DFT results

Q: What does HSE give for a neutral arsenic antisite on the aluminum site (site 1 of 4) in Al<sub>4</sub>Ga<sub>3</sub>PAs<sub>6</sub> (space group Cm) (42-atom cell)?
A: The theoretical width of the largest electronic gap close to E<sub>F</sub> is 0.691 eV, the theoretical occupied-unoccupied gap is 0.346 eV, the net spin magnetic moment per cell is 0.000 Bohr magnetons and the largest local spin magnetic moment μ<sub>spin</sub> is 0.000 Bohr magnetons.

Task: estimate the MACE-MPA-0+D3(BJ) (machine-learned potential) result for AlGa<sub>5</sub>Sb<sub>6</sub> (space group C222).
Answer: Debye temperature (elastic) 238.9 K